DFT results

vdW-DF2 predicts that thiophene adsorbed on bare θ-TaN(0001), ending in Ta (coverage 1.12 per nm², intact) (remark: the surface is metastable, as it has a lower form; at best metastable, as a reacted form is lower in r2SCAN+rVV10) has a closest bonding distance of adsorbate C to surface Ta of 2.18 Å.